DFT results

formula & symmetry & system & method & remark & result \\
\hline
CaPdAu$_4$ & Amm2 & - & HSE06 & - & calculated energy gap 0.0 eV \\
Sc3AlIr4 & Im-3m & - & TPSS & doubtful: it includes the strain energy of another functional's geometry & ΔE$_{mix}$ vs. Pm$\bar{3}$m ScIr and Pm$\bar{3}$m AlIr 6.794 meV per atom \\
HfNbV2C4 & Pmm2 & - & PBEsol & - & DOS within ~0.2 eV of E$_F$ 0.438 states/eV per atom; Hill-averaged shear modulus G$_H$ 193.8 GPa; VRH-averaged elastic modulus E 476.7 GPa; Poisson's ratio (Hill) 0.230; polycrystalline longitudinal elastic wave velocity v$_l$ 8.033 km s⁻¹; polycrystalline transverse sound velocity 4.757 km s⁻¹ \\
NbVFe & Imma & - & HSEsol & - & DOS within ~0.2 eV of E$_F$ 0.490 states/eV per atom \\
K$_2$BeGeTe$_4$ & I$\bar{4}$ & biaxially strained by +3% in the (001) plane, cell otherwise fixed & r2SCAN & - & elastic strain energy 11.95 meV per atom; mean biaxial stress (tension positive) 1.735 GPa \\
TiSn$_2$Se$_6$ & C2/m & under biaxial strain of -1% in the (001) plane & SCAN & - & DOS within ~0.2 eV of E$_F$ 0.141 states/eV per atom \\
Al$_3$As$_2$Sb & Imm2 & under biaxial strain of +1.5% in the (010) plane & HSE06 & - & calculated smallest valence-to-conduction band gap at the same k-point 1.816 eV \\
MgZn$_2$SSe$_2$ & Cmc2$_1$ & - & PBEsol & - & formation energy from the elements -0.9 eV per atom \\
MoN2 & Fd-3m & - & PET-OMAD-S (machine-learned potential) & without LO-TO splitting & highest optical phonon frequency at Γ 1142 1/cm \\
Na$_2$TiTeO$_6$ & R3 & - & r2SCAN & - & cell volume per atom 12 Å3/atom \\
potassium silver copper telluride K2AgCuTe2 & P-6m2 & - & PBEsol & - & frequency of the lowest Γ-point optical mode (negative values denote imaginary frequencies) 38.02 1/cm; orientation-averaged phonon thermal conductivity at 300 K 1.008 W/m·K; κ$_L$ (⊥ c, 300 K) 1.333 W/m·K; c-axis component of the lattice thermal conductivity tensor at 300 K 0.359 W/m·K; lattice thermal conductivity (κ$_{xx}$ + κ$_{yy}$ + κ$_{zz}$)/3 at 300 K with one isotope per element 1.013 W/m·K \\
NiZrO3 & R-3 & +0.5% biaxial strain in the (10-10) plane & rigid-ion Morse (force field) & - & elastic strain energy 0.495 meV per atom; mean biaxial stress (tension positive) 1.341 GPa \\
SrCaS2 & P4/mmm & +1.5% biaxial strain in the (001) plane & WC & - & elastic strain energy 4.284 meV per atom; mean biaxial stress (tension positive) 1.967 GPa \\
Ru$_4$Al$_3$Ge & Im$\bar{3}$m & - & LAK & - & cell volume per atom 14 Å3/atom \\
HfRuCoGa & F-43m & - & mBEEF & - & cell volume per atom 14 Å3/atom \\
La$_3$YO$_4$Br$_2$I$_2$ & I4mm & - & r²SCAN+D3(BJ) & - & directional harmonic mean hole mass ⟨1/m$_h$*⟩⁻¹ 0.962 m₀; max. Γ phonon freq. (computed cell) 551.2 1/cm; ΔE$_{mix}$ vs. P4mm Y$_2$O$_2$BrI and P4mm La$_2$O$_2$BrI 5.365 meV per atom \\
RhZnCu4 & F-43m & - & PBEsol & without LO-TO splitting & highest optical phonon frequency at Γ 404 1/cm \\
Pb$_5$CdS$_5$Se & P3m1 & uniaxial strain ∥ [0001]: +2% & HSE06 & - & unit cell dimension a 4.161 Å; c lattice constant 20.90 Å; mass per unit volume 7.351 g/cm^3; mean nearest-neighbour distance 2.900 Å; shortest S–X distance (X in the first shell) 2.741 Å; distance from sulfur to the furthest atom in its first coordination sphere 3.069 Å \\
Ca$_2$AuAg & P4/mmm & - & LAK & - & DOS within ~0.2 eV of E$_F$ 0.710 states/eV per atom; average Fermi velocity 6.090 10⁵ m/s \\
AgAuIn$_4$ & P4/mmm & at the lattice parameters of NiAuIn$_4$ & OFR2 & - & DOS within ~0.2 eV of E$_F$ 0.317 states/eV per atom \\
TiAgCuSn & F$\bar{4}$3m & at the lattice parameters of TiRhCuSn & LDA & doubtful & net spin moment 0.0 Bohr magnetons per atom \\
Sr2ZrO3F2 & P4/nmm & on the lattice of Sr2TiO3F2 & r2SCAN & without LO-TO splitting & highest optical phonon frequency at Γ 805 1/cm \\
RbBeP & P$\bar{6}$m2 & at the lattice parameters of RbBeAs & DD-RSH-CAM & - & calculated smallest valence-to-conduction band gap at the same k-point 2.049 eV \\
TaTi2Si3C6 & P3m1 & - & rMS-RPBEl & - & formation energy from the elements -0.1 eV per atom \\